First-principles data

crystal & symmetry & system & theory & remark & result \\
\hline
anatase titanium(IV) oxide & I4$_{1}$/amd, No. 141 & F$_\text{O}$-Y$_\text{Ti}$ complex, charge 0, atom: O with 2 Ti at 1.91 to 1.92 Å and 1 Y at 2.23 Å, 2.2 Å from the defect & HSE06 ΔSCF on r2SCAN geometries & such values missed their lab check & E$_{B}$(O 1s) − E$_{B}$(O 1s, perfect crystal) -0.30 eV \\
a-InGaZnO (In:Ga:Zn = 10:1:1) & - & O atom (bonded to 4 In; 3.58 Å from the defect) at interstitial H (charge -1; as a hydroxyl; nearest metals In at 2.6 Å, In at 2.6 Å, In at 2.6 Å, In at 2.7 Å and In at 3.4 Å) & LAK on r2SCAN geometries & such values missed their lab check; a learned potential made the glass; it may ionize in a larger cell; metals trap two of the electrons, and in HSE06 such forms are almost never as stable as charge +1 & C_Q(¹⁷O) 3.42 MHz \\
SiMe3(NHSiMe3) adsorbed on W(110), with half a layer of O in threefold hollows (2×1) & - & coverage 0.88 per nm², intact & r2SCAN+rVV10 & not checked against measurements & ΔE$_{ads}$ (negative means binding) -0.86 eV \\
rutile TiO2 with 3 Sc for Ti and 1 interstitial Sc in 12 formula units & - & lowest arrangement found, stress-free, space group P1, the ideal rutile cell's axes a ≤ b & r2SCAN+rVV10 & not checked against measurements; the rutile cell can't hold a distortion that may lower it & a-axis lattice constant 4.700 Å; lattice constant b 4.816 Å; c-axis length 3.003 Å; V/Z 33.97 Å^3; maximum deviation of the cell angles from 90° 1.1 ° \\